Computed values

* YCu2As2 [P-3m1]: hybrid DFT (HSE06) (remark: doubtful: it includes the strain energy of another functional's geometry) formation energy -0.73 eV per atom
* SrRuSi3 [I4mm], Al substituting for Si (4-fold site), 1 in 27: rMS-RPBEl density of states within about 0.4 eV of the Fermi level 0.488 states/eV per atom
* UCoAs2 [P4/nmm], (100) surface, 5.9 Å film: DFT (PBEsol) work function 3.79 eV
* Bi4Te3SeS2 [Cm]: rev-vdW-DF2 energy of mixing from Bi2Te2S and Bi2Se2S in the C2/m structure 3.064 meV/atom